Calculated properties

Formula, Space group, Method, Compression modulus [GPa]
AlVO3, R-3, r2SCAN+U, 239